crystal & symmetry & system & method & remark & result \\
\hline
CaAl2Si2-type BaCd$_2$As$_2$ & - & Cd$_{As}$ & r²SCAN+rVV10 with HSE06 band edges & further charges may be stable & zero-phonon line for electron capture in charge state +2 0.73 eV; Franck–Condon shift for electron capture at charge +2 0.22 eV; mean energy of the phonons coupled to electron capture by a center of charge +2 12 meV; lower bound on the Huang–Rhys factor S for electron capture in charge state +2 18.8; classical energy barrier to non-radiative electron capture by the defect in charge state +2 0.30 eV; vertical emission energy for radiative electron capture by the +2 state 0.51 eV \\
KSn$_2$Cl$_5$ & I4/mcm & (101) surface plane, half a plane of Cl termination above Cl and Sn & r²SCAN+rVV10 & - & surface energy σ 0.23 J m-2 \\